With DFT-HSE06, we obtain for C on N's site beside a vacancy of N in free-standing monolayer h-BN (remark: a lower bound, as the guest's own compounds aren't counted; not checked against measurements) a formation energy of the defect in its neutral state, B-rich, with C from graphite of 4.75 eV and a formation energy of the defect in its neutral state, N-rich, with C from graphite of 10.09 eV.